DFT results

Compound, System, Method, Remark, "Ti 2p3/2 binding energy relative to the Fermi level, calibrated to one measured line [eV]", Shift in Ti 2p binding energy from its average over the electrode's interior titanium atoms [eV]
TiN(111)–orthorhombic Hf0.5Zr0.5O2–TiN(111) sandwich structure with its oxygen content raised by 5.6 atoms/nm², Ti atom (bonded to 6 N at 2.11 to 2.16 Å; 2.3 Å into the electrode from the electrode's outer plane that the polarization points towards) in a stack, LAK ΔSCF on r2SCAN geometries, atoms' shifts narrowly missed their lab check; one small model of the interface; the oxide has a head-to-head domain wall, 455.01, -0.01